Computed values

- ZnGeNAs [P3m1]: GGA-PBE lattice parameter along the a axis 3.548 angstrom, c lattice constant 6.356 angstrom, density 5.438 g/cc, average nearest-neighbor distance ⟨dNN⟩ 2.144 angstrom, shortest bond length from As to its first coordination sphere 2.425 angstrom, distance from arsenic to the furthest atom in its first coordination sphere 2.505 angstrom
- MgHg3S3Se [Pm], +2% biaxial strain in the (001) plane: GGA-PBE lattice parameter along the a axis 7.070 angstrom, unit cell dimension b 4.332 angstrom, c lattice constant 7.152 angstrom, density 6.074 g/cc, average nearest-neighbor distance ⟨dNN⟩ 2.572 angstrom, shortest bond length from Hg to its first coordination sphere 2.597 angstrom